Simulation summary

Within r2SCAN meta-GGA, La3Pd3Au2 (space group P-62m) is found to have an average interband ε₂ between 800 and 2500 nm of 38.
Within r2SCAN meta-GGA, CaCoB4 (space group Pbam) is found to have an average interband ε₂ between 800 and 2500 nm of 14.